| crystal | system | method | remark | gallium-69 hyperfine parameter along the principal axis of weakest coupling [MHz] | ⁶⁹Ga principal hyperfine coupling constant (second largest in magnitude) [MHz] | largest-magnitude principal value of the ⁶⁹Ga hyperfine tensor [MHz] |
|---|---|---|---|---|---|---|
| GaN | Ga-site Cd paired with Ga-site Zn, charge -1, spin 1/2, about C1 symmetry, nucleus: Ga with 4 N at 1.92 to 1.95 Å, 3.54 Å from the atom with the most spin | hybrid DFT (HSE06) | the isotropic part lacks core polarization | -16.9 | -17.8 | -18.3 |